Simulation summary

With HSE06, we obtain for potassium hydride (KH) (Fm-3m) a highest vibration at Γ, without the longitudinal shift, in HSE06 of 454 cm⁻¹, a strength of the strongest infrared line in HSE06 of 2896 km/mol per formula unit, a strength per volume of all the infrared lines in HSE06 of 63.34 km/mol per Å³, a share of the strongest infrared line in the strength of all, in HSE06 of 100 % and a frequency of the strongest infrared line in HSE06 of 454 cm⁻¹.